Computed values

crystal	space group	theory	calculated excess of the least direct gap over the band gap in GLLB-SC [eV]
Cs3YBi2Se6	C2/m	GLLB-SC	0.01
Mg2HgCdTe4	I-4	GLLB-SC	0.00